| Compound | Symmetry | System | Method | N(E) within ~0.2 eV of EF [states/eV per atom] |
|---|---|---|---|---|
| zeta-Nb4C3 | - | (11-20) surface, 6.2 Å thick | PBEsol | 0.643 |
| MoReS2Te2 | Cm | - | optB86b-vdW | 0.416 |